Calculated properties

Within r2SCAN + T-matrix and Boltzmann transport, Er on Si's site in 3C-SiC (space group F-43m) (charge -1, no free-carrier scattering, 1e20 defects/cm³) (remark: this method missed its lab check on dopants that give free carriers; the defect's scattering is probably a little low) is found to have a LTC at room temperature with the defect modelled solely by changes in interatomic force constants of 256 W/m-K.